Simulation summary

crystal; symmetry; system; theory; remark; result
NH3-promoted aqueous-phase hydrolysis of the Si-O linkage in the Si(OH)F2-OSi(OH)3 cluster representing SiO2; -; 3 extra explicit H2O, [etchant] = 1 M, associative pathway; r2SCAN-D4/SMD//B3LYP-D4; "this method missed its lab check; the change with temperature is unreliable"; per-bond log10 TST rate (rate in s⁻¹) for 1 M etchant at T = 80 °C 5.6
reaction MoBr2* + H* → MoBr* + HBr* on Si-terminated Mo5Si3(110); -; -; rev-vdW-DF2; this method puts whole depositions too far uphill; surface reaction energy ΔE, each adsorbate in its own cell 2.51 eV
cleavage of hydrogen from surface-bound CH2C, with CHC and H both staying adsorbed, on NiAl(100) terminated by aluminum; -; -; optB88-vdW//rev-vdW-DF2; the same calculation in rev-vdW-DF2 missed its lab check; reaction barrier measured from the adsorbed reactant 0.88 eV
gaseous RuF(CO)2; -; name: dicarbonylfluororuthenium; binary-encounter-Bethe (BEB) theory on G0W0 levels//ωB97X-D3(BJ); not checked against measurements; "total electron ionization (EI) cross-section maximum 12.6 Å²; electron energy at which the ionization cross section peaks 93 eV"
pristine Cu2O (111) facet; -; "surface Cu atom (bonded to O and H, and to C of the adsorbate; 0.7 Å below the adsorbate-free surface's top heavy atom) beside reacted SiH2(NHtBu)2 (split into C8H21N2Si (on Cu and O) and OH (with O from the slab, with no bond to the surface)), surface concentration Γ = 0.81 nm⁻²"; HSE06 ΔSCF on r2SCAN+rVV10 geometries; "its lab check passed, but had no case like this; another termination may be more stable; the surface is metastable, as it has a lower form; includes a rearrangement of the slab; other products may be lower; less sure for a transition metal in a compound"; ΔBE(Cu 2p3/2) vs. the substrate peak 0.36 eV
CH3C(C)CH3* → CH3C(C)CH2* + H* on Al/Ru-terminated RuAl(110); -; -; harmonic transition-state theory on rev-vdW-DF2; this method missed its lab check on barriers; "log10 of the forward rate constant in s⁻¹ at 200 °C 6.6; log10 of the forward rate constant in s⁻¹ at 300 °C 7.6; log10 of the forward rate constant in s⁻¹ at 400 °C 8.3; log10 of the reverse rate constant in s⁻¹ at 300 °C, per site at unit coverages 4.6"
bare Ru(0001) surface; -; ordered monolayer of the carboxylic acid C12H22O2 (R-COOH → RCOO* + ½ H2, R = undec-10-enyl), 2-molecule cell, 4.54 molecules/nm²; rev-vdW-DF2; not checked against measurements; "energy of reaction per attached molecule starting from the unfunctionalised substrate and the gas (negative if downhill) -2.15 eV; areal reaction energy ΔE/A (uncoated surface and gas as reference, ΔE < 0 favorable) -9.8 eV/nm²; surface work function prior to functionalisation 5.34 eV"
Sc-doped rutile TiO2 with 2 Sc replacing Ti and 1 O vacancy per 24 formula units; -; minimum-energy configuration among those tried, relaxed to σ = 0, SG P1, ideal rutile axes a ≤ b, one domain, 0 K, constant strain; PBEsol; "the same calculation in r2SCAN+rVV10 missed its lab check; the cell is polar, so this may be a frozen ferroelectric's response; undoped rutile TiO2 comes out much too soft"; "secant permittivity along c between ±1 MV/cm 301; P_ind (1 MV/cm, c axis, stiffer polarity) 24.17 μC/cm2; volumetric energy density stored at a c-axis bias of 1 MV/cm of the stiffer polarity 8.81 J/cm³; field-induced polarisation along c at 1 MV/cm, softer sense 28.92 μC/cm2; capacitive energy density at a c-axis field of 1 MV/cm (dielectrically softer polarity) 10.77 J/cm³"
InAs (indium arsenide); F-43m, cubic; relaxed [111] tensile loading at a fixed hydrostatic pressure of 8 GPa, with the pressurized crystal as the stress and strain reference; r2SCAN; -; "volume change at 1% tensile strain 0.4 %; volume change at 2.5% tensile strain 0.9 %; volume change at 5% tensile strain 1.9 %; volume change at 7.5% tensile strain 2.9 %; volume change at 10% tensile strain 4.0 %; volume change at 12.5% tensile strain 5.2 %"
3C-SiC; F-43m, cubic; Rh at the Si position (RhSi), 3C polytype, charge -1, spin 1, about Cs symmetry, nucleus: Si with 4 C at 1.87 to 1.90 Å, 3.08 Å from the atom with the most spin, mean of 2 alike; DD-PBE0 on HSE06 geometries; "the ground state is unsure; the isotropic part lacks core polarization"; "²⁹Si a_iso -1.81 MHz; anisotropic part b of the silicon-29 hyperfine interaction (where A∥ = a + 2b) -0.27 MHz"
InN (hexagonal, P63mc) with 6.25% O occupancy on the N site (2.0×10²¹ cm⁻³); -; without spin-orbit coupling, periodic arrangement of neutral dopant atoms, undoped bulk r2SCAN cell dimensions; TASK on r2SCAN geometries; not checked against measurements; "ΔEV on doping (host-core aligned) -0.076 eV; unfolded spectral weight of the valence band maximum 88 %; O contribution to the valence band maximum 0.5 %; doping-induced conduction band edge shift (aligned at the host cores) -0.296 eV; spectral weight retained by the conduction band edge 97 %; O character of the CBM 2.7 %"
interstitial H in amorphous In-Sn-Zn oxide (In:Sn:Zn = 4:1:1); -; 150-atom sample no. 4; DD-PBE0; "a learned potential made the glass; not checked against measurements"; "(+1/-1) transition level below the conduction band minimum (most stable site for each charge state, hydride only for charge -1) -1.07 eV; (+1/-1) charge transition level below the conduction band minimum, between the most stable site of each charge state -0.69 eV"
free-standing HfO2 slab (parent phase: tetragonal P42/nmc, orientation: (100), cation layers: 8); -; indexed with a = 3.6 Å, b = 3.6 Å, c = 5.2 Å, 1 × (O → NH) per 37 Å² on each surface; PBEsol on r2SCAN+rVV10 geometries; "not checked against measurements; it may have no barrier to the lower form; rough, as the bare film leaves this phase; only metastable"; energy per O-to-NH exchange on the clean film by reaction with NH3 and loss of H2O (products minus reactants) 1.581 eV
transition state for conversion of W(CH3)5F and HF into W(CH3)4F2 and CH4 by homogeneous vapor-phase protonolysis; -; on the S = 0 spin surface; ωB97X-D3(BJ); -; "W-C distance (breaking bond) 2.36 Å; breaking-bond W-C MBO 0.72; H-F distance (breaking bond) 1.11 Å; breaking-bond H-F MBO 0.51; length of the forming W–F bond 2.27 Å; Mayer bond order (MBO) of the W–F bond being formed 0.38"
aqueous-phase displacement of H2O from the [InI(H2O)5]²⁺ ion by I⁻ to form [InI2(H2O)4]⁺; -; -; PBE0-D3(BJ)/SMD//B3LYP-D4 with no outer waters; "the same calculation in ωB97M-V/SMD missed its lab check; the method's mean absolute error on like measurements is 10.0 log units"; base-10 logarithm of the binding constant K at 25 °C 8.5
RhAl intermetallic; Pm-3m, cubic; Ag impurity, chemical-potential range limited by precipitation of the pure elements or by vacancies forming spontaneously, without other compounds as competing phases; RPBE on r2SCAN geometries; the same calculation in r2SCAN missed its lab check; "Q (V_Al mechanism, equilibrium, Rh-rich, from the most stable site) 2.40 eV; equilibrium activation energy Q for diffusion via Al vacancies in the Al-rich limit, measured from its lowest-energy site 4.98 eV"
a single Hf adatom on W(110); -; -; r2SCAN+rVV10; -; "shortest interatomic distance to W at the equilibrium adsorption site (lowest in energy) 2.64 Å; vertical adatom height in the most favourable adsorption site, referenced to the clean surface's outermost atom 2.07 Å; net Bader charge at the lowest-energy adsorption site 0.79 e; adatom spin moment magnitude (Hirshfeld) at the preferred adsorption site 0.48 μ_B"
α-cristobalite SiO2(101) surface with 4.9 single silanol groups per nm²; -; "C atom (in C7H13N2Zr; bonded to 3 H and N; one of 2 alike) of the adsorbed product of the step O-Zr(C5H5)(NMe2)2* + NH3 → O-Zr(C5H5)(NH2)(NMe2)* + HNMe2 (earlier: ZrCp(NMe2)3 binds at O-H and loses NMe2 as HNMe2), surface concentration Γ = 0.61 nm⁻²"; r2SCAN ΔSCF on r2SCAN+rVV10 geometries; "not checked against measurements; the product may have lower forms"; shift in C 1s binding energy from that of C bonded to 3 H and N in tris(dimethylamido)cyclopentadienylzirconium vapour 0.47 eV
BaTiO3 (perovskite, 8 f.u.) with 1 Mg-for-Ti and 1 W-for-Ti substitutions; -; minimum-energy configuration among those sampled, fully optimized, Cm symmetry, a ≤ b ≤ c in pseudocubic notation; LDA; "not checked against measurements; the cell is polar, so this may be a frozen ferroelectric's response; includes local shifts around the defects"; P_ionic from formal oxidation states 11.8 μC/cm2
Y/Ta co-substituted Pca2₁ Hf0.5Zr0.5O2 (Y on 6.25% of cation sites, Ta on 6.25% of cation sites); -; epitaxial constraint: polar phase (001), biaxial strain -2%, orientation of lowest energy for this phase, 1 SQS, Hf14Zr14Y2Ta2O64; PBEsol; not checked against measurements; "shortest axis of the pseudocubic unit cell 4.943 Å; length of the middle pseudocubic axis 5.142 Å; largest of the three pseudocubic cell lengths 5.266 Å"
Si-Si bond cleavage in Si(SiH3)(OH)2-SiH3 (a cluster model of silicon) by HF2⁻ in aqueous solution; -; 2 extra explicit H2O, [etchant] = 1 M, associative pathway; DLPNO-CCSD(T)/CBS//B3LYP-D4 plus ωB97M-V/SMD solvation; "this method missed its lab check; in ωB97M-V/SMD it lies below a neighboring minimum, so is no barrier from that side"; Gibbs free energy of TS3 (3 H transfers) relative to the separated reactants at 25 °C 37.3 kJ/mol
amorphous multicomponent oxide with In, Ga and Zn cations in a mole ratio of 4:1:1; -; In atom (bonded to 6 O at 2.07 to 2.61 Å), pristine, quenched model 5; r2SCAN; "such values missed their lab check, which had only other elements; a learned potential made the glass"; "¹¹⁵In NQCC (C_Q) -211 MHz; quadrupolar asymmetry parameter ηQ 0.65"
SiF2I* → SiFI* + F* on Si/Ti-terminated Ti5Si3(0001); -; -; optB88-vdW//rev-vdW-DF2; "not checked against measurements; the program warned about an electronic state"; surface reaction energy ΔE, each adsorbate in its own cell -1.10 eV
Ti adatom on Al(100); -; -; transition-state theory on r2SCAN+rVV10; "this method missed its lab check on barriers; functionals disagree on its spin"; "per-path rate constant for hopping in the lowest-barrier direction at 25 °C 0.10 s⁻¹; per-path rate constant for hopping in the lowest-barrier direction at 100 °C 56 s⁻¹; per-path rate constant for hopping in the lowest-barrier direction at 250 °C 73000 s⁻¹; per-path rate constant for hopping in the lowest-barrier direction at 400 °C 3.9e+06 s⁻¹"